With DFT (PBEsol), we obtain for Al7 As8 Cd2 Ge1 S2 (space group #8) (two solute atoms far from each other) a highest spin magnetic moment among all atomic sites of 0.022 μ_B.

Calculations on nickel on the zinc site in Pd-Au-Zn compound Pd₈AuZn₂ (space group #71) (on 1 of 6 sublattice sites) with PET-OMat-S (machine-learned potential) yield a ΔE_sub of 1.57 eV.